Simulation summary

PBEsol gives tetragonal GaNi2SbZr2 (I-42d) (remark: doubtful) an orientationally averaged effective hole mass (harmonic average) of 0.730 m₀.

r2SCAN+D3(BJ)-ATM predicts that trigonal O6PtSeSr (P312) has an orientationally averaged effective hole mass (harmonic average) of 4.005 m₀.

HSE06+D3(BJ) gives monoclinic Ca2CdI6 (C2/m) an orientationally averaged effective hole mass (harmonic average) of 0.591 m₀, a VRH shear modulus G of 9.60 GPa, a Hill-averaged Young's modulus of 24.46 GPa and a Voigt-Reuss-Hill Poisson ratio ν_VRH of 0.274.

r²SCAN gives Sn2Ge3Se2TeS2 (Cm) an orientationally averaged effective hole mass (harmonic average) of 0.246 m₀ and a maximum phonon frequency at Γ (simulation cell) of 252.2 cm^-1.

rev-vdW-DF2 predicts that triclinic Au2S3SeSiSr (P1) has an orientationally averaged effective hole mass (harmonic average) of 0.426 m₀.

PBEsol gives K2SCl4I2 (I4/m) (remark: doubtful) an orientationally averaged effective hole mass (harmonic average) of 1.349 m₀.

r²SCAN predicts that Ga2AlSbAs2 (Cm) has an orientationally averaged effective hole mass (harmonic average) of 0.150 m₀.

WC gives monoclinic HgPb2S5Sn2 (Cm) an orientationally averaged effective hole mass (harmonic average) of 0.313 m₀.